First-principles data

MgTiPt2 (Fm-3m, No. 225), element: Mg by r2SCAN, with a core hole -> average Mg 2p3/2 binding energy (core-hole method) 48.88 eV, site-to-site spread in Mg 2p3/2 binding energy (max − min) 0.00 eV